Compound; Space group; Case; Method; Remark; Result; observed
Nb2Co3Cu; R-3m; neutral Co-on-Nb antisite, 24-atom cell; r²SCAN; -; "average nearest-neighbor outward relaxation at the defect site -0.043 Å; maximum change in position of a host atom 0.179 Å"; -
Ag₂SrTe₂; I4/mmm; selenium substitutional on tellurium, sublattice concentration 1/18; HSE; -; "calculated largest energy gap near the Fermi level 1.236 eV; calculated occupied-unoccupied gap 1.236 eV"; -
Cu₅Ag; Amm2; -; AM05; -; N(E) within ~0.2 eV of E_F 0.307 states/eV per atom; -
NbTa₃K₄O₁₂; Im3̄m; tungsten substitutional on tantalum, sublattice concentration 1/6; OFR2; doubtful; "total magnetic moment per cell 0.332 μB; highest spin moment of any atom 0.076 μB"; -
MnCaSb₂(100) surface; P4/nmm; 4.3-Å-thick slab; GGA-PBEsol; not the ground state; net magnetization 0.90 μB per atom; -
Ir₆Sc₂B; Fm3̄m; niobium substitutional on scandium, sublattice concentration 1/8; HSE; -; N(E) within ~0.4 eV of E_F 0.283 states/eV per atom; -
Ca4Ir; Pm-3m; Co substituting for Ir, 1 in 8; HISS; -; N(E) within ~0.4 eV of E_F 0.497 states/eV per atom; -
Pb₂SO₄F₂(001) surface; C2/c; 8.2-Å-thick slab; MACE-MPA-0 (machine-learned potential); -; surface formation energy 0.24 J/m²; -
Fe2Ni; Pnma; (100) surface, 10.0 Å film; EAM (force field); -; surface formation energy 1.98 J/m²; -
La3PtCu; C2/m; -; r²SCAN; -; cell volume per atom 28.3 Å^3/atom; -
Ir₅Mn₃; Cmmm; copper substitutional on manganese (next to 10 Ir and 2 Mn), sublattice concentration 1/12; r²SCAN; -; "N(E) within ~0.4 eV of E_F 0.909 states/eV per atom; near-E_F spin polarization 42.92 %; total magnetic moment per cell 33.67 μB; highest spin moment of any atom 3.662 μB"; -
In4GaP3As2; Imm2; -; GGA-PBEsol; -; "Voigt–Reuss–Hill shear modulus 32.52 GPa; Young's modulus E in the Hill approximation 83.45 GPa; ν (Hill average) 0.283; empirical Vickers hardness estimate 4.910 GPa; longitudinal sound velocity v_l (polycrystalline) 4.606 km/s; transverse wave speed c_T in a polycrystalline solid 2.533 km/s"; -
Al₅GaMn₄(010) surface; C2/m; 7.9-Å-thick slab; WC; doubtful: it includes the strain energy of another functional's geometry; surface formation energy 1.90 J/m²; -
CaMg2Zn9; C2/m; Al substituting for Zn (site 2 of 3), 1 in 27; GAM; doubtful: it includes the strain energy of another functional's geometry; ΔE_sub 0.30 eV; -
AcGaF6; R-3m; (11-20) surface, 3.6 Å film; HISS; -; calculated VBM–CBM gap 8.97 eV; -
TaNb8; I4/mmm; -; mBEEF; -; N(E) within ~0.4 eV of E_F 1.387 states/eV per atom; -
Mo₃BaTe₃; P6₃/m; -; r²SCAN; -; "length of lattice vector a 9.658 Å; c-axis lattice parameter 4.599 Å; ρ_calc 7.224 g cm⁻³; mean nearest-neighbour distance 2.865 Å; mean bond length at the Ba site for 12-fold coordination 3.748 Å"; a = 9.41, c = 4.57 Å
MoVPtSe₆; -; neutral vacancy on the selenium sublattice (next to 2 Mo and 1 Pt) in a sheet, 27 atoms per supercell, pure elements as reference; GGA-PBEsol; -; defect formation energy 1.60 eV; -
Mo2VS3Se3; Cm; sheet, 1 layer; LDA; doubtful; electron work function 5.75 eV; -
CoLaBN(100) surface; P4/nmm; 16.6-Å-thick slab; LDA; -; N(E) within ~0.2 eV of E_F 0.287 states/eV per atom; -
Mo₂W₂Ta₃(100) surface; P1̄; 8.1-Å-thick slab; rev-vdW-DF2; -; electron work function 4.28 eV; -
dicesium manganese tetrachloride; C2/m; neutral oxygen interstitial, 28-atom supercell; GGA-PBEsol; -; maximum change in position of a host atom 0.757 Å; -
α-trizinc divanadate; -; tin substitutional on vanadium, sublattice concentration 1/4; r²SCAN; -; "length of lattice vector a 6.064 Å; unit cell dimension b 11.67 Å; c-axis lattice parameter 8.341 Å; average nearest-neighbor distance at the 4-coordinate dopant site 1.964 Å; lattice volume change on a per-atom basis 2.537 %"; -
SnLa₂I₂; P3̄m1; free-standing 2D crystal, 1 monolayer; r2SCAN+D3(BJ); -; cleaving energy 0.19 J/m²; -